* GaLiO6Si2 (space group C2/c), substitutional Mg on the Ga site: r²SCAN with HSE06 band edges (remark: further charges may be stable; The perfect crystal gains by a distortion that a defect or a carrier set off in another calculation, so it is probably unstable at 0 K, and these numbers are for the undistorted form) unpaired electron number in the q = 0 state 1, unpaired electron number in the q = -1 state 0.00
* Sr2Ge3O8 (space group C2/m), Li on Sr's site: r²SCAN with HSE06 band edges unpaired electron number in the q = +2 state 1, unpaired electron number in the q = +1 state 0.00, unpaired electron number in the q = 0 state 1, unpaired electron number in the q = -1 state 0.00